Computed values

* Gd4Ir3Pd (space group Im-3m): r2SCAN meta-GGA volume 20.8 Å³ per atom
* CdPbI₃ (space group P-3m1): r2SCAN+rVV10 volume 40.4 Å³ per atom
* Sn₃NiNb₅ (space group P6₃/mcm): r2SCAN meta-GGA volume 18.2 Å³ per atom
* PaSiTe (space group Pmma): r2SCAN meta-GGA volume 25.0 Å³ per atom
* SrY2IrPt (space group Pmmn), no spin: r2SCAN+rVV10 volume 27.6 Å³ per atom
* V3Zn2Al7 (space group P4/mmm): r2SCAN meta-GGA volume 14.2 Å³ per atom
* Sn₂Au₂Cs (space group C2/m): r2SCAN meta-GGA volume 32.8 Å³ per atom
* Au₂Pt₂Re (space group P-3m1): r2SCAN meta-GGA volume 16.0 Å³ per atom
* EuNi2Ge2 (space group I4/mmm): r2SCAN meta-GGA volume 16.9 Å³ per atom
* LuOCl (space group R-3m): optB86b-vdW volume 18.3 Å³ per atom
* ordered ZnHf₀.₅Ti₀.₅N₂ (space group Pm): HSE06+D3 volume 11.1 Å³ per atom
* Re₂BaP₂ (space group I4/mmm): r2SCAN meta-GGA volume 20.4 Å³ per atom